Simulation summary

Calculations on N replacing P paired with a P-site vacancy in zinc-blende gallium monophosphide (charge -1, atom: P with 4 Ga at 2.34 to 2.44 Å, 3.8 Å from the defect) with PBEsol ΔSCF on r2SCAN geometries (remark: such values missed their lab check, which had only other elements; one k-point can split like atoms by about 0.3 eV) yield a ΔE_B(P 2p) relative to the perfect crystal of -0.46 eV.